Simulation summary

Within PET-OMAD-S+D3(BJ) (machine-learned potential), C4H6O2Te2 (space group #2) (remark: without LO-TO splitting) is found to have a top zone-centre optical mode of 3062 cm-1.

ScCu3O6 (space group Cmmm) was studied in SevenNet-0 (machine-learned potential) (remark: without LO-TO splitting), where its top zone-centre optical mode equals 624 cm-1.

TiPt4CoRu2 (space group #123) was studied in DFT (PBEsol) (remark: not the ground state; without LO-TO splitting), where its top zone-centre optical mode equals 272 cm-1.

Within DFT (PBEsol), Zr2HfC2 (space group #71) (remark: without LO-TO splitting) is found to have a top zone-centre optical mode of 600 cm-1.

Within DFT (PBEsol), Ga4Pb4GeS12 (space group #114) (+2.4% (001) biaxial strain) (remark: without LO-TO splitting) is found to have a top zone-centre optical mode of 387 cm-1.

U3Si (space group #139) (initial space group Fmmm, No. 69) was studied in PET-OMat-S (machine-learned potential) (remark: without LO-TO splitting), where its top zone-centre optical mode equals 286 cm-1.

Within SevenNet-0+D3(BJ) (machine-learned potential), Ba5N4 (space group #64) (remark: doubtful: it relaxed to a cell whose proportions differ from the given one's by over 8%; without LO-TO splitting) is found to have a top zone-centre optical mode of 1105 cm-1.

K2CsF3 (space group #164) was studied in PET-MAD-S 1.6+D3(BJ) (machine-learned potential) (remark: without LO-TO splitting), where its top zone-centre optical mode equals 281 cm-1.

Within vdW-DF, WLi3O3H3 (space group #146) (remark: without LO-TO splitting) is found to have a top zone-centre optical mode of 1545 cm-1.

C15 Ni2Sc was studied in AM05 (remark: without LO-TO splitting), where its top zone-centre optical mode equals 378 cm-1.

PtAg2I3Br (space group #38) was studied in DFT (r2SCAN) (remark: without LO-TO splitting), where its top zone-centre optical mode equals 226 cm-1.

MgGdAsO (space group #129) was studied in MACE-MPA-0 (machine-learned potential) (remark: without LO-TO splitting), where its top zone-centre optical mode equals 432 cm-1.

PtNp (space group #63) was studied in PET-OMat-S (machine-learned potential) (remark: without LO-TO splitting), where its top zone-centre optical mode equals 119 cm-1.

C20H18 (space group C2) (at 4.5 GPa) was studied in r2SCAN+D3(BJ) (remark: without LO-TO splitting), where its top zone-centre optical mode equals 3232 cm-1.

InCuPdZr (space group #216) was studied in PET-OMat-S (machine-learned potential) (remark: without LO-TO splitting), where its top zone-centre optical mode equals 170 cm-1.

Within PET-OMat-S (machine-learned potential), Ni3PtFe (space group #44) (remark: without LO-TO splitting) is found to have a top zone-centre optical mode of 246 cm-1.

Within hybrid DFT (HSE06), NiRhTa4 (space group #97) (remark: without LO-TO splitting) is found to have a top zone-centre optical mode of 345 cm-1.

Within MACE-MPA-0 (machine-learned potential), IrCs2Br5 (space group #123) (remark: without LO-TO splitting) is found to have a top zone-centre optical mode of 179 cm-1.

Within hybrid DFT (HSE06), OsSrF6 (space group #148) (remark: without LO-TO splitting) is found to have a top zone-centre optical mode of 646 cm-1.

Within PET-OMat-S+D3(BJ) (machine-learned potential), Bi3SbSTe5 (space group #160) (remark: without LO-TO splitting) is found to have a top zone-centre optical mode of 205 cm-1.

Within MACE-MPA-0 (machine-learned potential), CdAuHf4C2 (space group #187) (remark: without LO-TO splitting) is found to have a top zone-centre optical mode of 419 cm-1.

Within PET-MAD-S 1.6 (machine-learned potential), HgIn4Se3 (space group #13) (remark: without LO-TO splitting) is found to have a top zone-centre optical mode of 131 cm-1.

Lu2Ge2O5 (space group #164) was studied in rev-vdW-DF2 (remark: without LO-TO splitting), where its top zone-centre optical mode equals 487 cm-1.

Within SevenNet-0+D3(BJ) (machine-learned potential), Sn4Hg4PNAs6 (space group #1) (remark: without LO-TO splitting) is found to have a top zone-centre optical mode of 436 cm-1.